Calculated properties

formula & symmetry & system & method & remark & result & expt. \\
\hline
Ga2Al2GeO8 & C2/m & +1% uniaxial strain along [001] & MACE-MPA-0+D3(BJ) (machine-learned potential) & - & volume 10.4 Å³/atom & - \\
TaNbC2 & P-6 & - & PET-OMat-S (machine-learned potential) & - & volume 12.4 Å³/atom & - \\
magnesium aluminum antimonide (Mg14AlSb) & P-6m2 & -2.4% biaxial strain in the (10-10) plane & PBE & - & lattice constant c 9.901 angstrom; density ρ 2.319 g/cm³; mean nearest-neighbour (NN) spacing 3.059 angstrom; minimum distance from Mg to its nearest neighbors 3.036 angstrom; distance from magnesium to the furthest atom in its first coordination sphere 3.266 angstrom; strain along the (10-10) plane normal 2.230 % & - \\
Ge7Si & P3m1 & +1% biaxial strain in the (0001) plane & r²SCAN & - & volume 22.9 Å³/atom & - \\
europium scandium copper arsenide (EuScCu12As7) & P-6 & - & PBE+U & - & unit-cell parameter a 9.868 angstrom; lattice constant c 3.962 angstrom & - \\
ordered Sn0.5Si0.5TiO4 & Cmm2 & - & HSEsol & - & computed direct band gap 3.329 eV & - \\
GaAl2PAs2 & P3m1 & at 6 GPa & GFN1-xTB (tight binding) & - & volume 20.5 Å³/atom & - \\
thortveitite (Sc2Si2O7) & - & +3% biaxial strain in the (001) plane & PBEsol & doubtful: the differences between the cells may be largely numerical noise or rounding & hole conductivity effective mass (directional harmonic mean) 1.998 m_0 & - \\
Ga2O3 & Pbcn & +2.4% biaxial strain in the (001) plane & PBEsol & - & unit-cell parameter a 7.543 angstrom; unit cell dimension b 5.138 angstrom; lattice constant c 5.031 angstrom; density ρ 6.385 g/cm³; mean nearest-neighbour (NN) spacing 1.954 angstrom; minimum distance from Ga to its nearest neighbors 1.933 angstrom & unstrained Ga2O3 (α (corundum type), R-3c): density = 6.4762 g/cm³ (297 K, X-ray density) \\
potassium phosphide (K4P3) & Cmcm & - & PBEsol & - & computed band gap Eg 0.00 eV & - \\
beryllium mercury zinc telluride (BeHgZn2Te4) & C2 & +1.6% biaxial strain in the (001) plane & PBEsol & - & me* 0.08 m_0 & - \\
Ag3CuCl2Br2 & R-3m & - & PET-OMAD-S (machine-learned potential) & - & volume 20.3 Å³/atom & - \\
ordered Mg0.5Zn0.5TiO3 & C2/c & - & SevenNet-l3i5 (machine-learned potential) & without LO-TO splitting & highest-frequency Γ mode without LO–TO splitting 863 cm-1 & - \\
ordered Sr0.5Ca0.5RuO3 & Imm2 & - & vdW-DF-C09 & - & magnetic moment per atom 0.35 μB per atom & - \\
Mn-Fe-Ni compound MnFeNi2 & Pmmm & - & PBEsol & - & density of states within about 0.2 eV of the Fermi energy 0.958 states/eV per atom; ⟨vF⟩ 2.917 10⁵ m/s; spin polarization ratio near the Fermi energy -37.92 %; maximum spin magnetic moment on a single atom 3.125 μB & - \\
ordered Zr0.75Ti0.25O2 & P-4m2 & at 4 GPa & PBEsol & - & ΔV/V -2.045 % & - \\